We ran r²SCAN+U on the (111) facet of Y$_{2}$MnCrO$_{6}$ (space group No. 14) (outermost layer O, subsurface 3 O, from the bulk band edges) and found that its ionization energy is 5.49 eV. We ran DFT-HSE06 on the (100) facet of LaRhS$_{3}$ (space group No. 62) (outermost layer a half layer of S, subsurface La, from the bulk band edges) and found that its ionization energy is 5.72 eV. When the (010) facet of Y$_{2}$V$_{2}$O$_{7}$ (space group No. 2) (outermost layer O, subsurface O and YV, from the bulk band edges) is calculated with r²SCAN+U, the ionization energy is 3.90 eV. When the (010) facet of MnFeO(BO$_{3}$) (space group No. 62) (outermost layer a half layer of MnFeO(BO3), subsurface MnFeO(BO3), from the bulk band edges) is calculated with DFT-HSE06, the ionization energy is 5.12 eV. When the (112) surface of AgBiCr2O8 (space group I-4) (ending in O over O and O, from the bulk band edges) is calculated with DFT-HSE06, the ionization energy is 7.84 eV. When the (0001) surface of W2MoSe6 (space group P3m1) (ending in Se over W, Se and Se, from the bulk band edges) is calculated with r²SCAN+rVV10, the ionization energy is 5.13 eV. When the (021) facet of beta-Zn$_{2}$V$_{2}$O$_{7}$ (space group No. 12) (outermost layer O, subsurface O, from the bulk band edges) is calculated with DFT-r2SCAN, the ionization energy is 8.00 eV. When the (310) facet of NiCoCr$_{4}$S$_{8}$ (space group No. 216) (outermost layer a half layer of S, subsurface Cr (out of NiCoCr$_{2}$), a half layer of S, a half layer of Cr$_{2}$S$_{4}$, a half layer of S, NiCoCr (out of NiCoCr$_{2}$), a half layer of S and Cr$_{2}$S$_{4}$, from the bulk band edges) is calculated with DFT-HSE06, the ionization energy is 6.55 eV. We ran DFT-r2SCAN on the (100) surface of Ba3CaO4 (space group Amm2) (ending in Ba2O2 over BaCaO2, from the bulk band edges) and found that its ionization energy is 2.71 eV. We ran DFT-HSE06 on the (10-1) surface of CaCO3 (space group P-1) (ending in 2 O over C, from the bulk band edges) and found that its ionization energy is 7.61 eV. When the (021) facet of SrNiRuO$_{6}$ (space group No. 5) (outermost layer 2 O, subsurface Ru, from the bulk band edges) is calculated with r²SCAN+U, the ionization energy is 5.68 eV. When the (010) facet of Bi(HSeO$_{3}$)(SeO$_{3}$) (space group No. 36) (outermost layer O, subsurface H, from the bulk band edges) is calculated with DFT-HSE06, the ionization energy is 7.68 eV. We ran DFT-r2SCAN on the (111) surface of NiGaCr4Se8 (space group F-43m) (ending in half a plane of Cr over Ga, from the bulk band edges) and found that its ionization energy is 4.97 eV. We ran DFT-r2SCAN on the (210) facet of rock salt RbF (outermost layer RbF, subsurface RbF, from the bulk band edges) and found that its ionization energy is 6.25 eV. We ran DFT-r2SCAN on the (101) facet of SrCu$_{2}$(SeO$_{3}$)$_{2}$Cl$_{2}$ (space group No. 4) (outermost layer CuCl, subsurface SeO, from the bulk band edges) and found that its ionization energy is 6.44 eV. We ran DFT-HSE06 on the (011) surface of NbVO5 (space group Pnma) (ending in O over half a plane of O and V, from the bulk band edges) and found that its ionization energy is 9.97 eV. We ran DFT-r2SCAN on the (001) facet of Er(SeO$_{3}$)Cl (space group No. 62) (outermost layer OCl, subsurface Se, from the bulk band edges) (remark: 4f levels left out) and found that its ionization energy is 7.89 eV. We ran r²SCAN+rVV10 on the (1$\bar{1}$2) facet of ordered GeSe$_{0.25}$S$_{0.75}$ (space group No. 2) (outermost layer SeS, subsurface 2 S, from the bulk band edges) and found that its ionization energy is 5.38 eV. When the (001) surface of RuIn3 (space group P42/mnm) (ending in half a plane of In over RuIn, from the bulk band edges) is calculated with DFT-r2SCAN, the ionization energy is 4.45 eV. When the (10-10) surface of Ba6PtRu2O12Cl2 (space group P-3m1) (ending in Ba3OCl over O, from the bulk band edges) is calculated with DFT-HSE06, the ionization energy is 4.46 eV. We ran r²SCAN+rVV10 on the ($\bar{1}$11) facet of C$_{14}$H$_{20}$CuN$_{4}$O$_{12}$Zn (space group No. 2) (outermost layer H, subsurface H, O, H$_{2}$O$_{2}$, H and C$_{2}$H, from the bulk band edges) and found that its ionization energy is 4.71 eV. We ran r²SCAN+U on the (100) facet of MnTiSb$_{2}$O$_{8}$ (space group No. 65) (outermost layer 2 O, subsurface MnTiSb$_{2}$O$_{4}$, from the bulk band edges) and found that its ionization energy is 6.31 eV. When the (211) facet of CsSH (space group No. 87) (outermost layer H, subsurface Cs$_{2}$S$_{2}$, H and H, from the bulk band edges) is calculated with r²SCAN+rVV10, the ionization energy is 4.57 eV. When the (110) facet of Al$_{2}$SnTe (space group No. 122) (outermost layer Al$_{2}$SnTe, subsurface Al$_{2}$SnTe, from the bulk band edges) is calculated with r²SCAN+rVV10, the ionization energy is 4.90 eV. We ran DFT-HSE06 on the (100) surface of Co2(OH)3Cl (space group C2/m) (ending in Cl over OH, from the bulk band edges) and found that its ionization energy is 6.62 eV. When the (11$\bar{2}$0) facet of La$_{3}$CuSiS$_{7}$ (space group No. 173) (outermost layer a half layer of Cu$_{2}$Si$_{2}$S$_{2}$, subsurface 2 S, from the bulk band edges) is calculated with DFT-HSE06, the ionization energy is 5.96 eV. We ran DFT-HSE06 on the (101) facet of CuInGa$_{4}$Se$_{8}$ (space group No. 111) (outermost layer Se, subsurface Se and Ga, from the bulk band edges) and found that its ionization energy is 6.00 eV. When the (10-11) surface of In6WO12 (space group R-3) (ending in InO2 over In, from the bulk band edges) is calculated with DFT-r2SCAN, the ionization energy is 7.19 eV. When the (0001) facet of InGeSe$_{3}$ (space group No. 162) (outermost layer 3 Se, subsurface Ge, from the bulk band edges) is calculated with DFT-HSE06, the ionization energy is 6.23 eV. When the (100) facet of Ba$_{2}$Cu$_{2}$O$_{3}$ (space group No. 12) (outermost layer O, subsurface Ba, from the bulk band edges) is calculated with DFT-HSE06, the ionization energy is 4.50 eV. We ran DFT-HSE06 on the (001) surface of Ba2TaO5 (space group Pnma) (ending in Ba over O, from the bulk band edges) and found that its ionization energy is 5.08 eV. When the (001) surface of YZr4O9 (space group P1) (ending in YO over O, Zr and 2 O, from the bulk band edges) is calculated with DFT-HSE06, the ionization energy is 3.69 eV.